Calculations on monoclinic Ga₂Ge₂O₇ [P2/m, no. 10] with DFT (r2SCAN) yield a rigidity modulus of 101 GPa and an E of 258 GPa.
Calculations on rhombohedral arsenic telluride with r2SCAN+D4 yield a theoretical VBM–CBM gap of 0.33 eV. As measured, As2Te3 (amorphous) has an optical gap of 0.83 eV (298 K, Tauc gap).
Calculations on rhombohedral Ca₂Mo₃O₈ [R3m, no. 160] with hybrid DFT (HSE06) yield a theoretical Eg^dir of 2.25 eV, a theoretical density of 5.16 g/cm^3 and a signed distance to the hull of all other phases (positive above) of -5 meV/atom.
With DFT (r2SCAN), we obtain for Ti9Pt7N2 [Pm-3m] (no spin) a theoretical density of 11.72 g/cm^3, a cohesion energy of 6.18 eV per atom and an electronic density of states at the Fermi level N(EF) of 0.944 per eV per atom.
With DFT (r2SCAN), we obtain for rhombohedral Pb₃Bi₂₄ThTe₂₄S₄(0001) surface [R3m, no. 160] (remark: on the S side of (0001), with the saddle 0.15 eV below the gas) a DFT-r2SCAN reaction barrier for H₂O dissociation starting from the free molecule and clean surface of 0.00 eV.
Calculations on monoclinic Eu₆ClF₁₃ [P2₁/m, no. 11] with DFT (r2SCAN) yield a rigidity modulus of 32 GPa and an E of 83 GPa.
Calculations on trigonal NiU₂O₆ [P321, no. 150] with r2SCAN+U yield a net spin moment of 0.07 Bohr magnetons per atom.
Calculations on tetragonal ordered Mg₀.₇₅Zn₀.₂₅O(001) surface [I4/mmm, no. 139] with r2SCAN+rVV10 yield a surface formation energy of 1.20 J/m².
With hybrid DFT (HSE06), we obtain for monoclinic CoGaAl₂O₆ [Cm, no. 8] a theoretical VBM–CBM gap of 4.06 eV.
Calculations on rhombohedral BiScTe₃ [R3m, no. 160] with DFT (r2SCAN) yield a rigidity modulus of 16 GPa and an E of 39 GPa.
Calculations on orthorhombic LiHg₂InS₄(010) surface [Pmn2₁, no. 31] with r2SCAN+rVV10 yield an IP of 6.29 eV.
With hybrid DFT (HSE06), we obtain for trigonal Mg₉(CN₂)₇(OH)₂F₂ [P3̄m1, no. 164] a theoretical VBM–CBM gap of 1.37 eV.
Calculations on the (10-13) surface of Nb3CuC2S2 [P3m1] with DFT (r2SCAN) (remark: perhaps lowered by a distortion) yield a surface formation energy of 1.22 J/m².
With DFT (r2SCAN), we obtain for triclinic U₃Hf₆P₁₀ [P1, no. 1] a cell volume per atom of 20.2 Å³ per atom.
With hybrid DFT (HSE06), we obtain for orthorhombic Al₃AsP₂ [Cmc2₁, no. 36] a theoretical Eg^dir of 2.87 eV.
Calculations on a B-on-Si substitution in monoclinic RaGeSi₅N₈ [Cm, no. 8] with derived from HSE06, and from the study of a defect (r2SCAN, against HSE06's band edges) yield an energy separation between the dopant's acceptor level and the closer band edge of 1.68 eV.